DFT results

1. β-Si3N4 [P63/m], vacancy of Si, charge -1, spin 1/2, about C1 symmetry, nucleus: N with 3 Si at 1.73 to 1.75 Å, 2.85 Å from the atom with the most spin: PBEsol on HSE06 geometries isotropic part of the nitrogen-14 hyperfine tensor 2.20 MHz, ¹⁴N dipolar HFCC A_dip (A∥ = A_iso + 2A_dip) 1.56 MHz, ¹⁴N nuclear quadrupole coupling constant -1.73 MHz, spin-up minus spin-down electron count in the atom's Voronoi cell 0.028 electrons
2. sinoite (disilicon dinitride oxide), Cu_Si, charge -2, spin 1/2, about C1 symmetry, nucleus: N with 2 Si at 1.65 Å and 1 Cu at 1.96 Å, 1.96 Å from the atom with the most spin: r2SCAN on HSE06 geometries (remark: in a test radical the isotropic part was over 25% off the all-electron value) isotropic part of the nitrogen-14 hyperfine tensor 25.8 MHz, ¹⁴N dipolar HFCC A_dip (A∥ = A_iso + 2A_dip) 4.18 MHz
3. wurtzite aluminium nitride [P63mc], C_N, charge +2, spin 1/2, about Cs symmetry, nucleus: N with 1 C at 1.59 Å and 3 Al at 1.81 to 2.01 Å, 1.59 Å from the atom with the most spin: HSE06 (remark: this charge is never the stable one; the ground state is unsure) isotropic part of the nitrogen-14 hyperfine tensor 1.90 MHz, ¹⁴N dipolar HFCC A_dip (A∥ = A_iso + 2A_dip) 5.48 MHz, ¹⁴N nuclear quadrupole coupling constant 4.50 MHz, asymmetry parameter η 0.37, spin-up minus spin-down electron count in the atom's Voronoi cell 0.090 electrons, integrated s spin density inside the atomic PAW sphere 0.002 electrons
4. wurtzite gallium(III) nitride, B_Ga–Vac_Ga center, charge 0, spin 3/2, about C1 symmetry, nucleus: N with 3 Ga at 1.92 to 1.93 Å, 3.61 Å from the atom with the most spin: PBEsol on HSE06 geometries isotropic part of the nitrogen-14 hyperfine tensor 8.07 MHz, ¹⁴N dipolar HFCC A_dip (A∥ = A_iso + 2A_dip) 9.58 MHz, ¹⁴N nuclear quadrupole coupling constant 2.40 MHz, spin-up minus spin-down electron count in the atom's Voronoi cell 0.641 electrons